Simulation summary

According to HSE06 with spin-orbit coupling where it matters, at 300 K, pseudobrookite-type magnesium dititanate has an n-type DOS effective mass md* at the HSE06 level of 3.73 m_0.

At the HSE06 with spin-orbit coupling where it matters, at 300 K level, orthorhombic Zn3MoN4 (#31) shows an n-type DOS effective mass md* at the HSE06 level of 3.75 m_0.

At the HSE06 with spin-orbit coupling where it matters, at 300 K level, cubic erbium pyrogermanate (remark: without spin-orbit coupling) shows an n-type DOS effective mass md* at the HSE06 level of 0.34 m_0.

According to HSE06 with spin-orbit coupling where it matters, at 300 K, tetragonal CuCd2GaTe4 (#82) (carriers: electrons) has an n-type DOS effective mass md* at the HSE06 level of 0.09 m_0.

At the HSE06 with spin-orbit coupling where it matters, at 300 K level, rhombohedral TlY3O6 (#148) shows an n-type DOS effective mass md* at the HSE06 level of 0.55 m_0.

At the HSE06 with spin-orbit coupling where it matters, at 300 K level, triclinic rhenium tetraphosphide (#2) (carriers: electrons) shows an n-type DOS effective mass md* at the HSE06 level of 0.53 m_0.

At the HSE06 with spin-orbit coupling where it matters, at 300 K level, spinel cadmium aluminate (#227) shows an n-type DOS effective mass md* at the HSE06 level of 0.34 m_0.

According to HSE06 with spin-orbit coupling where it matters, at 300 K, rhombohedral La6UO12 (#148) has an n-type DOS effective mass md* at the HSE06 level of 21.41 m_0.

At the HSE06 with spin-orbit coupling where it matters, at 300 K level, trigonal BiInTeO6 (#163) shows an n-type DOS effective mass md* at the HSE06 level of 0.49 m_0.